At the HSE06 on r2SCAN+rVV10 geometries level, a freestanding Hf0.5Zr0.5O2 membrane with (112) faces and 6 cation layers, derived from the tetragonal P42/nmc polymorph (indexed with a = 3.6 Å, b = 3.6 Å, c = 5.2 Å, alternating Hf/Zr layers, no adsorbates) (remark: not checked against measurements; the film left that phase as it relaxed, and what it became depends on the search) shows a surface excess energy per unit area relative to the parent crystal, averaged over both sides of 1.427 J m-2, an energy measured from that of the bulk P21/c monoclinic structure of 669.1 meV per cation and a size of the vacuum-level shift from one face to the other of 0.01 eV.
According to LDA on r2SCAN+rVV10 geometries, a free-standing (101) film of 8 cation layers cut from polar orthorhombic (Pca21) HfO2 (polar axis c, with 1 × (O added as a peroxide) on each face per 36 Å² cell) (remark: not checked against measurements; includes the effect of the field from its faces' net charge; it may have no barrier to the lower form; only metastable) has a surface excess energy per unit area relative to the parent crystal and gaseous O2 at 0 K, averaged over both sides of 1.992 J m-2, an energy with respect to the bulk monoclinic (P21/c) phase and isolated O2 at 0 K of 614.1 meV per cation and a ΔE per O added as peroxide (from bare film + O2, ΔE < 0 favourable) of -0.487 eV.